DFT (r2SCAN) run on AlGeO₃ (P-31m) finished: bulk modulus = 146 GPa
DFT (r2SCAN) run on Mn4FeAl5 (P4/mmm) finished: bulk modulus = 105 GPa
r²SCAN+rVV10 run on NbGaGe (Cmcm) finished: bulk modulus = 149 GPa
DFT (r2SCAN) run on CdVO₃ (Pnma) finished: bulk modulus = 94 GPa
r²SCAN+rVV10 run on Ni11Ge2Se4 (P4mm) finished: bulk modulus = 84 GPa
r²SCAN+rVV10 run on HgZnGe₂As₄ (I-4) finished: bulk modulus = 68 GPa
r²SCAN+rVV10 run on Bi₂TeBr (R-3m) finished: bulk modulus = 24 GPa
DFT (r2SCAN) run on YHf2B6 (P6/mmm) finished: bulk modulus = 224 GPa